amorphous multicomponent oxide with In, Ga and Zn cations in a mole ratio of 5:1:6, In atom (with a share of the trapped electrons; neighbours O at 2.09, 2.10 and 2.17 Å; nearest metal Zn at 2.82 Å; 4.02 Å from the defect) at interstitial H (charge -1; as a hydroxyl; nearest metals Zn at 2.2 Å, Zn at 2.4 Å, In at 2.5 Å, Zn at 2.7 Å and In at 2.7 Å)
functional: HSE06 on r²SCAN geometries
remark: such values missed their lab check, which had only other elements; a learned potential made the glass; it may ionize in a larger cell; metals trap two of the electrons, and in HSE06 such forms are almost never as stable as charge +1
indium-115 quadrupolar coupling C_Q: -348 MHz
quadrupolar asymmetry parameter η_Q: 0.52